DFT results

With rev-vdW-DF2, we obtain for the reaction MoH2(EtCp)2* → MoH2(cyclo[C(CH2CH2)CHCHCHCH])(EtCp)* + H* on Mo(110) precovered with 1.7 (EtCp) per nm² (slab cell with a surface area of 1.75 nm²) (remark: this method missed its lab check on clean surfaces' barriers) a transition-state energy relative to the gas-phase reactant of -2.74 eV and a difference in gas-referenced transition-state energy between the covered and clean surfaces (covered − clean) of 1.32 eV.

With optB88-vdW//rev-vdW-DF2, we obtain for the reaction Ru(PhEt)(chd)* → Ru(cyclo[CH2CHCHCHCHCH])(PhEt)* + H* on Ru(10-15) precovered with 5.9 CO per nm² (1.69 nm² cell, PhEt: ethylbenzene, chd: 1,3-cyclohexadiene) (remark: the same calculation in rev-vdW-DF2 missed its lab check on clean surfaces' barriers) a transition-state energy relative to the gas-phase reactant of -3.73 eV and a difference in gas-referenced transition-state energy between the covered and clean surfaces (covered − clean) of 1.33 eV.